Q: What does r2SCAN meta-GGA give for NaRh2H7 [I4/mmm]?
A: The D_calc is 4.57 g/cc, the decomposition energy (negative if stable) is 131 meV atom⁻¹, the energy of cohesion is 2.88 eV/atom and the DOS at the Fermi level is 0.03 per eV per atom.

Q: What does r²SCAN+rVV10 give for Cs2Ag2CrS4 [Ibam]?
A: The E(lowest non-FM order) − E(FM) is -3 meV per magnetic atom.